{"formula": "rutile GeO₂ (P42/mnm) doped with Mo on 2.08% of the Ge sites (7.5×10²⁰ cm⁻³)", "case": "periodic neutral impurities, r2SCAN lattice of the undoped host, spin-orbit coupling neglected", "xc": "LAK on r²SCAN geometries", "remark": "not checked against measurements", "mean energy of the lowest Mo d resonance in the minority spin channel of the conduction band relative to the VBM [eV]": 3.83, "lowest minority-spin conduction-band Mo d level, bottom relative to E_VBM [eV]": 3.71, "top of the lowest minority-spin Mo d level in the conduction band above the valence band edge [eV]": 3.90, "fractional occupation of the lowest minority-spin Mo d level in the CB [%]": 0.0, "share on Mo of the lowest minority-spin Mo d level in the conduction band [%]": 79}